First-principles data

## GaIrMnNb in F-43m, cubic
r²SCAN results
interband ε2 (3 eV): 22
interband ε2 (5 eV): 14

## Ca3Ni2Sn3 in C2/m, monoclinic
r²SCAN results
interband ε2 (3 eV): 9.7
interband ε2 (5 eV): 5.5

## Ge2LaZn2 in I4/mmm, tetragonal
r²SCAN results
interband ε2 (0.5 eV): 27
interband ε2 (0.75 eV): 21
interband ε2 (1 eV): 26
interband ε2 (1.25 eV): 30
interband ε2 (1.5 eV): 30
interband ε2 (2 eV): 21

## Ir5Mo4Nb in P4/mmm, tetragonal
r²SCAN results
interband ε2 (3 eV): 29
interband ε2 (5 eV): 13

## CaNi5In7 in Imm2
r²SCAN results
interband ε2 (0.5 eV): 87
interband ε2 (0.75 eV): 57
interband ε2 (1 eV): 44
interband ε2 (1.25 eV): 29
interband ε2 (1.5 eV): 19
interband ε2 (2 eV): 16

## Al2CoRh in P4/mmm, tetragonal
r²SCAN results
interband ε2 (0.5 eV): 30
interband ε2 (0.75 eV): 20
interband ε2 (1 eV): 21
interband ε2 (1.25 eV): 18
interband ε2 (1.5 eV): 18
interband ε2 (2 eV): 18

## Al8La3Mg3 in Immm, orthorhombic
r²SCAN results
interband ε2 (3 eV): 16
interband ε2 (5 eV): 6.0

## CoNi6Rh in P4/mmm, tetragonal
r²SCAN results
interband ε2 (0.5 eV): 62
interband ε2 (0.75 eV): 40
interband ε2 (1 eV): 38
interband ε2 (1.25 eV): 42
interband ε2 (1.5 eV): 33
interband ε2 (2 eV): 26

## CGaSc2Ti in P4/mmm, tetragonal
r²SCAN results
interband ε2 (3 eV): 16
interband ε2 (5 eV): 9.5

## C2Ca2I in P-1, triclinic
r²SCAN results
interband ε2 (3 eV): 2.0
interband ε2 (5 eV): 1.7

## In2NiTb in Cmcm, orthorhombic
r²SCAN results
interband ε2 (3 eV): 15
interband ε2 (5 eV): 8.5

## AgPd3Te in P2_1/m, monoclinic
r²SCAN results
interband ε2 (0.5 eV): 36
interband ε2 (0.75 eV): 34
interband ε2 (1 eV): 33
interband ε2 (1.25 eV): 31
interband ε2 (1.5 eV): 26
interband ε2 (2 eV): 20

## B4Mn in Immm, orthorhombic
r²SCAN results
interband ε2 (0.5 eV): 11
interband ε2 (0.75 eV): 9.9
interband ε2 (1 eV): 9.8
interband ε2 (1.25 eV): 11
interband ε2 (1.5 eV): 13
interband ε2 (2 eV): 8.5

## Al4CuRu3 in Pmmm, orthorhombic
r²SCAN results
interband ε2 (0.5 eV): 26
interband ε2 (0.75 eV): 23
interband ε2 (1 eV): 21
interband ε2 (1.25 eV): 21
interband ε2 (1.5 eV): 17
interband ε2 (2 eV): 18

## Pd8Ti2Zr in C2/m, monoclinic
r²SCAN results
interband ε2 (0.5 eV): 64
interband ε2 (0.75 eV): 45
interband ε2 (1 eV): 34
interband ε2 (1.25 eV): 27
interband ε2 (1.5 eV): 23
interband ε2 (2 eV): 26

## AlPrSi2 in P-3m1, trigonal
r²SCAN results
interband ε2 (3 eV): 16
interband ε2 (5 eV): 11

## Hf3Pd2Zn3 in P-62m
r²SCAN results
interband ε2 (0.5 eV): 64
interband ε2 (0.75 eV): 43
interband ε2 (1 eV): 30
interband ε2 (1.25 eV): 32
interband ε2 (1.5 eV): 31
interband ε2 (2 eV): 20

## MnRhRuTi in F-43m, cubic
r²SCAN results
interband ε2 (0.5 eV): 59
interband ε2 (0.75 eV): 22
interband ε2 (1 eV): 35
interband ε2 (1.25 eV): 39
interband ε2 (1.5 eV): 32
interband ε2 (2 eV): 31

## TaPd9Al2 in P4/mmm
r²SCAN results
interband ε2 (0.5 eV): 29
interband ε2 (0.75 eV): 27
interband ε2 (1 eV): 29
interband ε2 (1.25 eV): 33
interband ε2 (1.5 eV): 40
interband ε2 (2 eV): 37

## Ba2Ir3PdSn4 in P-4m2, tetragonal
r²SCAN results
interband ε2 (0.5 eV): 67
interband ε2 (0.75 eV): 47
interband ε2 (1 eV): 37
interband ε2 (1.25 eV): 26
interband ε2 (1.5 eV): 18
interband ε2 (2 eV): 13

## MgNiRuSc in F-43m, cubic
r²SCAN results
interband ε2 (0.5 eV): 80
interband ε2 (0.75 eV): 30
interband ε2 (1 eV): 30
interband ε2 (1.25 eV): 27
interband ε2 (1.5 eV): 19
interband ε2 (2 eV): 13

## BiPd12Sc3 in P4/mmm, tetragonal
r²SCAN results
interband ε2 (3 eV): 14
interband ε2 (5 eV): 7.1

## CuPt2Zn5 in I4/mmm, tetragonal
r²SCAN results
interband ε2 (0.5 eV): 23
interband ε2 (0.75 eV): 20
interband ε2 (1 eV): 22
interband ε2 (1.25 eV): 24
interband ε2 (1.5 eV): 29
interband ε2 (2 eV): 9.5

## NpIr2B2C in I4/mmm
r²SCAN results
interband ε2 (3 eV): 16
interband ε2 (5 eV): 8.0

## Co3RuY2 in R-3m, rhombohedral
r²SCAN results
interband ε2 (0.5 eV): 48
interband ε2 (0.75 eV): 47
interband ε2 (1 eV): 42
interband ε2 (1.25 eV): 34
interband ε2 (1.5 eV): 35
interband ε2 (2 eV): 24

## CuInMgRh in Pmmm, orthorhombic
r²SCAN results
interband ε2 (3 eV): 12
interband ε2 (5 eV): 7.2

## InPd2Sc4Zn in R-3m, rhombohedral
r²SCAN results
interband ε2 (0.5 eV): 34
interband ε2 (0.75 eV): 13
interband ε2 (1 eV): 7.7
interband ε2 (1.25 eV): 8.7
interband ε2 (1.5 eV): 7.1
interband ε2 (2 eV): 7.6

## Cu7Sc2 in R-3m, rhombohedral
r²SCAN results
interband ε2 (3 eV): 12
interband ε2 (5 eV): 5.9

## MoW5 in Cmmm, orthorhombic
r²SCAN results
interband ε2 (3 eV): 21
interband ε2 (5 eV): 22

## CaZn2 in Imma
r²SCAN results
interband ε2 (0.5 eV): 50
interband ε2 (0.75 eV): 54
interband ε2 (1 eV): 36
interband ε2 (1.25 eV): 26
interband ε2 (1.5 eV): 21
interband ε2 (2 eV): 19

## Mg5CuZn4 in P4/mmm
r²SCAN results
interband ε2 (0.5 eV): 73
interband ε2 (0.75 eV): 64
interband ε2 (1 eV): 74
interband ε2 (1.25 eV): 51
interband ε2 (1.5 eV): 26
interband ε2 (2 eV): 8.7

## NbNi4Zn3 in R-3m
r²SCAN results
interband ε2 (3 eV): 16
interband ε2 (5 eV): 7.8